{"compound": "trigonal Hf1 S2", "space_group": "No. 164", "system": "1T, (0001)[1-100] shear, other stresses relaxed", "method": "r2SCAN+rVV10", "remark": "the indices depend on the axes' setting, which may be turned 180° about c from the usual one", "length of the most stretched Hf–S bond at 8.7% shear strain [angstrom]": 2.541, "length of the most stretched Hf–S bond at 10.5% shear strain [angstrom]": 2.540, "length of the most stretched Hf–S bond at 14% shear strain [angstrom]": 2.540}